monoclinic NiPd8Ag2 (space group No. 12)
functional: r²SCAN
average partial charge on nickel by Bader partitioning: 0.46 e
average partial charge on palladium by Bader partitioning: -0.09 e
average partial charge on silver by Bader partitioning: 0.13 e

triclinic C15H19AgBrN3O (space group No. 2)
functional: r2SCAN+rVV10
average partial charge on silver by Bader partitioning: 0.41 e
average partial charge on carbon by Bader partitioning: 0.23 e
average partial charge on oxygen by Bader partitioning: -1.22 e
average partial charge on nitrogen by Bader partitioning: -1.00 e
average partial charge on hydrogen by Bader partitioning: 0.05 e
average partial charge on bromine by Bader partitioning: -0.60 e

monoclinic Cr2As3 (space group No. 12)
functional: r²SCAN
average partial charge on chromium by Bader partitioning: 0.93 e
average partial charge on arsenic by Bader partitioning: -0.62 e

CuMn5Br12 (space group C2/m)
functional: r2SCAN+U+rVV10
average partial charge on copper by Bader partitioning: 0.86 e
average partial charge on manganese by Bader partitioning: 1.35 e
average partial charge on bromine by Bader partitioning: -0.63 e

monoclinic Sr3MgAu3 (space group No. 12)
functional: r²SCAN
average partial charge on strontium by Bader partitioning: 1.33 e
average partial charge on magnesium by Bader partitioning: 1.32 e
average partial charge on gold by Bader partitioning: -1.77 e

YScSe3 (space group Imm2)
functional: r2SCAN+rVV10
average partial charge on yttrium by Bader partitioning: 1.94 e
average partial charge on scandium by Bader partitioning: 1.82 e
average partial charge on selenium by Bader partitioning: -1.25 e

monoclinic VMoTe4 (space group No. 8)
functional: r2SCAN+rVV10
average partial charge on vanadium by Bader partitioning: 1.05 e
average partial charge on molybdenum by Bader partitioning: 0.57 e
average partial charge on tellurium by Bader partitioning: -0.40 e

SrScZrPt2 (space group I-4m2)
functional: r²SCAN
average partial charge on strontium by Bader partitioning: 1.35 e
average partial charge on scandium by Bader partitioning: 1.50 e
average partial charge on zirconium by Bader partitioning: 1.43 e
average partial charge on platinum by Bader partitioning: -2.14 e

monoclinic VRu2Ir6 (space group No. 12)
functional: r²SCAN
average partial charge on vanadium by Bader partitioning: 1.33 e
average partial charge on ruthenium by Bader partitioning: 0.16 e
average partial charge on iridium by Bader partitioning: -0.27 e

LSO (lutetium oxyorthosilicate)
functional: r²SCAN
average partial charge on lutetium by Bader partitioning: 2.25 e
average partial charge on silicon by Bader partitioning: 3.31 e
average partial charge on oxygen by Bader partitioning: -1.56 e

hexagonal CaMgAu (space group No. 189)
functional: r²SCAN
average partial charge on calcium by Bader partitioning: 1.37 e
average partial charge on magnesium by Bader partitioning: 1.31 e
average partial charge on gold by Bader partitioning: -2.68 e

monoclinic Ca2Zn3Ga2 (space group No. 12)
functional: r²SCAN
average partial charge on calcium by Bader partitioning: 1.33 e
average partial charge on zinc by Bader partitioning: -0.39 e
average partial charge on gallium by Bader partitioning: -0.74 e